DFT results

## TaAg₃Te₂Se₂ (space group #35), hole transport
HSE06 + spin-orbit coupling results
Seebeck coefficient at 300 K and a carrier concentration of 1e+18 cm⁻³: 406 μV K⁻¹
Seebeck coefficient at 300 K and a carrier concentration of 1e+19 cm⁻³: 215 μV K⁻¹
Seebeck coefficient at 300 K and a carrier concentration of 1e+20 cm⁻³: 74 μV K⁻¹
Seebeck coefficient at 300 K and a carrier concentration of 1e+21 cm⁻³: 44 μV K⁻¹

## PbSO3 (space group P21/m)
r2SCAN results
calculated band gap E_g: 3.8 eV

## NiCa₂Te₄O₁₀Cl₂ (space group #2)
r2SCAN+U results
u_rms(Ca) along a at 298 K: 0.093 angstrom
square root of the b-axis mean-square displacement of Ca at 298 K: 0.097 angstrom
root mean square atomic displacement (Ca, ∥ c, 298 K): 0.108 angstrom
u_rms(Ni) along a at 298 K: 0.079 angstrom
square root of the b-axis mean-square displacement of Ni at 298 K: 0.111 angstrom
root mean square atomic displacement (Ni, ∥ c, 298 K): 0.086 angstrom

## Hf(SeO3)2 (space group P21/c)
r2SCAN results
position of the strongest infrared absorption band: 691 cm^-1
IR intensity of the most intense mode: 2420 km/mol
IR intensity summed over all modes: 8745 km/mol
max. polar LO freq.: 916 cm^-1

## NbHf₂C₃ (space group #164)
r2SCAN results
ρ (I ∥ a) at 300 K: 27 uOhm cm
resistivity ρ_c at T = 300 K: 26 uOhm cm

## CrSr₂BaO₅ (space group #140)
r2SCAN+U results
root mean square atomic displacement (O, ∥ c, 298 K): 0.111 angstrom
O RMS displacement ⊥ c at 298 K: 0.111 angstrom

## PbNiSe₂O₆ (space group #36)
HSE06 results
high-frequency dielectric constant: 3.89
refractive index (RI): 1.97
n_max − n_min: 0.113
reflectance R (hν < E_g): 0.107
electronic part of the polarisability (α_el): 17.0 Å³ per formula unit

## stannous tungstate (space group #14), mobile electrons
HSE06 + spin-orbit coupling results
Seebeck coefficient at 900 K and a carrier concentration of 1e+18 cm⁻³: -780 μV K⁻¹
Seebeck coefficient at 900 K and a carrier concentration of 1e+19 cm⁻³: -581 μV K⁻¹
Seebeck coefficient at 900 K and a carrier concentration of 1e+20 cm⁻³: -383 μV K⁻¹
Seebeck coefficient at 900 K and a carrier concentration of 1e+21 cm⁻³: -190 μV K⁻¹

## Au₃AsS₃ (space group #161), mobile electrons
HSE06 + spin-orbit coupling results
Seebeck coefficient at 900 K and a carrier concentration of 1e+18 cm⁻³: -662 μV K⁻¹
Seebeck coefficient at 900 K and a carrier concentration of 1e+19 cm⁻³: -464 μV K⁻¹
Seebeck coefficient at 900 K and a carrier concentration of 1e+20 cm⁻³: -272 μV K⁻¹
Seebeck coefficient at 900 K and a carrier concentration of 1e+21 cm⁻³: -96 μV K⁻¹

## Ga₃AsS₃ (space group #8)
HSE06 + spin-orbit coupling results
n_i at 900 K: 7.9e+14 cm⁻³

## Co₃W (space group #187), Co 2p core level, reference: CoTe2, in space group 164
r2SCAN results
Fermi-level-referenced binding energy (BE): 778.22 eV
core-level binding energy shift: 0.16 eV
initial-state core-level shift: 0.77 eV
final-state contribution to the CLS: -0.61 eV

## Zn₄O₃S (space group #121)
r2SCAN results
frequency of the highest phonon mode: 531 cm^-1
highest zone-centre LO frequency: 526 cm^-1
average phonon frequency ⟨ω⟩: 285 cm^-1
θ_D (from mean phonon frequency): 547 K
largest frequency gap in the phonon band structure: 60 cm^-1
zero-point vibrational energy: 53.0 meV/atom

## potassium tetrafluoromanganate(III) (space group #14), at 300 K
r2SCAN+U results
κ_lat (a axis): 0.85 W/mK
b-axis lattice thermal conductivity: 1.4 W/mK
lattice thermal conductivity along the c axis: 1.5 W/mK

## SrSeF₆ (space group #166)
HSE06 results
high-frequency dielectric constant: 2.66
refractive index (RI): 1.63
n_max − n_min: 0.068
reflectance R (hν < E_g): 0.058
electronic part of the polarisability (α_el): 9.17 Å³ per formula unit

## Bi₂Ba₅OTe (space group #123), mobile electrons
r2SCAN + spin-orbit coupling results
remark: The undoped crystal's own electrons and holes change the coefficient by 10 μV/K or more up to 10¹⁹ per cm³ at 600 K and up to 10¹⁹ at 900 K, and the second set's often at heavier doping and lower temperature too. Those values, of which some even have their sign reversed, hang on the gap, and on giving electrons and holes the same relaxation time. r2SCAN usually makes a gap too narrow. HSE06 gives these bands a gap of 0.39 eV
Seebeck coefficient at 300 K and a carrier concentration of 1e+18 cm⁻³: -322 μV K⁻¹
Seebeck coefficient at 300 K and a carrier concentration of 1e+19 cm⁻³: -150 μV K⁻¹
Seebeck coefficient at 300 K and a carrier concentration of 1e+20 cm⁻³: -53 μV K⁻¹
Seebeck coefficient at 300 K and a carrier concentration of 1e+21 cm⁻³: -39 μV K⁻¹

## Hg₂Ag₂BaO₄ (space group #125)
r2SCAN results
average ħω_LO: 30 meV